DFT results

wurtzite GaN (P63mc), As-for-N substitution complexed with an As-for-N substitution, charge +1, spin 1/2, about Cs symmetry, nucleus: Ga with 4 N at 1.93 to 1.95 Å, 5.05 Å from the atom with the most spin, mean of 2 alike by PBEsol on HSE06 geometries (remark: the isotropic part lacks core polarization) => ⁶⁹Ga isotropic hyperfine coupling 19.6 MHz, Ga-69 dipolar hyperfine constant A_dip (A∥ = A_iso + 2A_dip) 3.28 MHz
β-Ga2O3 (C2/m), vacancy of O next to a vacancy of O, charge +1, spin 1/2, on the O site with 3 Ga at a mean 1.91 Å and the O site with 3 Ga at a mean 1.87 Å, about C1 symmetry, nucleus: Ga with 5 O at 1.90 to 2.03 Å, 3.42 Å from the atom with the most spin by PBEsol on HSE06 geometries (remark: this charge is never the stable one; the isotropic part lacks core polarization) => ⁶⁹Ga isotropic hyperfine coupling 51.5 MHz, Ga-69 dipolar hyperfine constant A_dip (A∥ = A_iso + 2A_dip) 4.73 MHz